First-principles data

[r²SCAN+SOC] TaH2 (space group #225), (111) surface, slab thickness = 20.8 Å: calculated VBM–CBM gap = 0.00 eV
[HSE06] NiPt3Co2 (space group #147) (remark: doubtful: the cells may be in different spin or electronic states, so their differences needn't come from the stated change): DOS within ~0.4 eV of E_F = 0.355 states/eV per atom, degree of spin polarisation around E_F = -22.74 %, maximum spin magnetic moment on a single atom = 2.302 Bohr magnetons
[PET-MAD-S 1.6 (machine-learned potential)] CaC6 (space group #194), La-for-Ca substitution (La_Ca), 1 in every 8 substituted: energy of substitution = 1.04 eV
[mBEEF] CoO8Cl2 (space group #148): magnetization M = 0.27 μ_B/atom
[PBEsol] Sc3NiCu2 (space group Cmmm), (010) surface, 20.2 Å film: surface energy = 1.43 J/m2
[r2SCAN] Cu3Ni (space group #59): volume = 11.1 Å³/atom
[r2SCAN] Sn5CdSe6 (space group #12), neutral Se monovacancy (V_Se) (site 1 of 2), periodic cell with 36 atoms: average outward movement of the atoms coordinating the defect site = -0.252 angstrom, displacement d_max of the most displaced host atom = 1.374 angstrom
[SCAN+rVV10] HgB2SnO6 (space group R-3): electron band mass = 0.43 m_0
[r2SCAN] beta-MoGe2 (space group I4/mmm), Nb substituting for Mo, 1 in 9: a-axis lattice constant = 3.326 angstrom, unit cell dimension c = 8.231 angstrom, average distance from the dopant site to its 10 nearest neighbors = 2.734 angstrom, change in average atomic volume = 0.877 %
[r2SCAN] CoPdTi4 (space group #10): a-axis lattice constant = 4.303 angstrom, length of lattice vector b = 4.291 angstrom, unit cell dimension c = 5.356 angstrom, ρ = 6.542 g/cm³, avg. NN distance r_NN = 2.658 angstrom, average distance from Co to its 12 nearest neighbors = 2.787 angstrom
[PBE0] Rb2SiS3 (space group #12), B-for-Si substitution (B_Si), 1 in every 6 substituted: calculated width of the largest electronic gap close to E_F = 2.688 eV, calculated energy of the lowest unoccupied state relative to the highest occupied state = 2.688 eV, total magnetic moment per cell = 1 Bohr magnetons, maximum spin magnetic moment on a single atom = 0.305 Bohr magnetons
[SCAN+rVV10] Ag5Zr (space group #12), (100) surface, slab thickness = 13.1 Å (remark: doubtful: it includes the strain energy of another functional's geometry): surface energy = 1.44 J/m2
[r2SCAN] AuPt3La4 (space group #25), neutral La monovacancy (V_La) (next to 2 Au and 5 Pt), periodic cell with 32 atoms: average outward movement of the atoms coordinating the defect site = 0.131 angstrom, displacement d_max of the most displaced host atom = 0.265 angstrom
[r2SCAN] Si2Ge3C3 (space group #8): bulk modulus = 152 GPa
[DD-RSH-CAM] Rb2PdHg2Cl8 (space group C2/m), neutral Hg-on-Rb antisite, 26-atom cell: calculated width of the largest electronic gap close to E_F = 2.774 eV, calculated energy of the lowest unoccupied state relative to the highest occupied state = 2.774 eV, total magnetic moment per cell = 1 Bohr magnetons, maximum spin magnetic moment on a single atom = 0.500 Bohr magnetons
[r²SCAN+SOC] D019 InTi3 (space group #194), Cd-for-Ti substitution (Cd_Ti), 1 in every 18 substituted: energy of substitution = 0.53 eV
[optB88-vdW] Hf3Ti2C2N3 (space group Imm2), neutral Ti vacancy (next to 4 C and 2 N), 50-atom cell, from the pure elements (remark: doubtful: it includes the strain energy of another functional's geometry): ΔE_f = 5.01 eV
[SCAN+rVV10] ε-InSe, Re-for-In substitution (Re_In) (site 1 of 2), 25% Re-doped (remark: doubtful): total magnetic moment per cell = 0.361 Bohr magnetons, maximum spin magnetic moment on a single atom = 0.293 Bohr magnetons
[MS-B86bl] GaAg3Au3 (space group #176): DOS within ~0.4 eV of E_F = 0.278 states/eV per atom
[r2SCAN] RhSc6As2 (space group #189): volume = 20.1 Å³/atom
[LDA] beta-In2S3, Pb-for-In substitution (Pb_In) (site 2 of 3), 1 in every 16 substituted (remark: doubtful: it includes the strain energy of another functional's geometry): energy of substitution = 1.36 eV
[HSE06] A15 V3Ge, Mn-for-Ge substitution (Mn_Ge), 1 in every 8 substituted (remark: doubtful: it includes the strain energy of another functional's geometry): energy of substitution = 3.14 eV
[r2SCAN] monoclinic CaGe2O5, Sn-for-Ca substitution (Sn_Ca), 1 in every 4 substituted: energy of substitution = 5.53 eV
[r2SCAN] Tl2CaO4 (space group #63), Ge-for-Tl substitution (Ge_Tl), 1 in every 12 substituted: a-axis lattice constant = 3.325 angstrom, length of lattice vector b = 11.01 angstrom, unit cell dimension c = 10.49 angstrom, average distance from the dopant site to its 6 nearest neighbors = 1.958 angstrom, change in average atomic volume = -1.026 %